Within PBEsol at r2SCAN's lattice, a pair made of silicon incorporated on the indium sublattice and oxygen incorporated on the phosphorus sublattice (Si$_{In}$–O$_{P}$) in zinc-blende indium monophosphide (#216) (charge 0, Cs symmetry, local vibrational mode: the highest of 8, mainly a stretch of Si-O) is found to have an ω$_{harm}$ (64-site cell, 1 k-point) of 832 cm⁻¹.

The band of the symmetric Ta-Cl stretch of Cl bonded to Ru and Ta (mixed with the Ru-Cl stretch of Cl bonded to Ru and Ta; one mode per cell) at the reacting site after the step TaCl5 → TaCl4* + Cl* on bare Ru(0001) (1.0 nm² cell) was studied in r2SCAN+rVV10 (remark: such values missed their lab check in r2SCAN+rVV10; the product may have lower forms), where its ω$_{harm}$ equals 302 cm⁻¹.

The band of the rock of CH3 bonded to C (mixed with the twist of CH2 bonded to C and Ir; the highest in wavenumber of 3 such; 2 modes per cell) at the reacting site after the step ZnEt* → Zn* + Et* (earlier: ZnEt2 dissociates at its bond to Et) on clean Ir(111) (1.0 nm² cell) was studied in r2SCAN+rVV10 (remark: such values missed their lab check in r2SCAN+rVV10; noisy force constants; the product may have lower forms), where its intensity-weighted average harmonic wavenumber equals 1223 cm⁻¹ and its ω$_{harm}$ (D in place of H) equals 962 cm⁻¹.

Within RPBE at r2SCAN's lattice, a pair made of a missing oxygen atom and nitrogen incorporated on the oxygen sublattice (V$_{O}$–N$_{O}$) in polar orthorhombic hafnium(IV) oxide (#29) (charge +3, at a 3-fold site of O, C1 symmetry, local vibrational mode: the only one, mainly a stretch of O-N) (remark: its lab check passed, but had no case like this; may lie within the host's longitudinal optical band) is found to have a harmonic vibrational wavenumber of 815 cm⁻¹.

Within rev-vdW-DF2, the band of the C-H stretch of CH2 bonded to C and N (the higher in wavenumber of 2 such; one mode per cell) at the reacting site after the step O-H* + SiMe3(NEt2) → O-SiMe2(NEt2)* + CH4 on α-cristobalite SiO2(101) with 4.9 single silanols per nm² (1.6 nm² cell) (remark: such values missed their lab check in r2SCAN+rVV10; the product may have lower forms) is found to have an ω$_{harm}$ of 2984 cm⁻¹.

Within DFT-PBEsol, the band of the rock of CH3 bonded to Mo and Si (the 2nd highest in wavenumber of 3 such; 2 modes per cell) at the reacting site before the step Cl* + SiMe3* → SiMe3Cl (earlier: SiMe3Cl dissociates at its bond to Cl) on clean Mo(110) (1.1 nm² cell) (remark: such values missed their lab check in r2SCAN+rVV10) is found to have an intensity-weighted average harmonic wavenumber of 730 cm⁻¹.

Interstitial N next to interstitial N in wurtzite AlN (P63mc) (charge +2, Cs symmetry, local vibrational mode: the 2nd highest of 4, shared by the defect's N and N) was studied in DFT-r2SCAN, where its harmonic vibrational wavenumber equals 1363 cm⁻¹, its harmonic frequency with ¹⁵N substituted for ¹⁴N at both N atoms of the defect equals 1327 cm⁻¹ and its harmonic frequency with ¹⁵N substituted for ¹⁴N at an N site 1.34 Å from the defect N atom equals 1356 cm⁻¹.

N on O's site next to P on Si's site in HfSiO4 (I41/amd) (charge 0, Cs symmetry, local vibrational mode: the 2nd highest of 2, in a phonon gap) was studied in PBEsol at r2SCAN's lattice (remark: its lab check passed, but had no case like this; may lie within the host's longitudinal optical band), where its harmonic vibrational wavenumber equals 684 cm⁻¹.

The band of the Si-H stretch of SiH2 bonded to N and O (the lower in wavenumber of 2 such; one mode per cell) at the reacting site before the step O-SiH2(NHtBu)* + H2O → O-SiH2(OH)* + tBuNH2 (earlier: SiH2(NHtBu)2 binds at O-H and loses NHtBu as tBuNH2) on amorphous InGaZnO4 with 6.9 OH per nm² (1.2 nm² cell) was studied in rev-vdW-DF2 (remark: such values missed their lab check in r2SCAN+rVV10; one small patch, and a learned potential made the glass), where its ω$_{harm}$ equals 2105 cm⁻¹.

Within rev-vdW-DF2, the band of the scissor of CH2 bonded to C and Zn (one mode per cell) at the reacting site after the step ZnEt2 → ZnEt* + Et* on clean Rh(111) (1.0 nm² cell) (remark: such values missed their lab check in r2SCAN+rVV10; the product may have lower forms) is found to have an ω$_{harm}$ of 1398 cm⁻¹.

Within r2SCAN+rVV10, the band of the Si-N stretch of NH2 bonded to Si (mixed with the motion of the slab's own bonds; 4 modes per cell) at the reacting site before the step N-H* + HfCl4 → N-HfCl3* + HCl on amorphous Si3N4 with 4.3 NH2 and 4.3 NH per nm² (1.2 nm² cell) (remark: such values missed their lab check in r2SCAN+rVV10; one small patch, and a learned potential made the glass) is found to have an intensity-weighted average harmonic wavenumber of 791 cm⁻¹ and an ω$_{harm}$ (D in place of H) of 727 cm⁻¹.

A pair made of phosphorus incorporated on the selenium sublattice and nitrogen incorporated on the selenium sublattice (P$_{Se}$–N$_{Se}$) in 2H-tungsten(IV) selenide (2H polytype, at the measured lattice, charge 0, C1 symmetry, local vibrational mode: the 5th highest of 7) was studied in DFT-r2SCAN, where its harmonic vibrational wavenumber equals 348 cm⁻¹.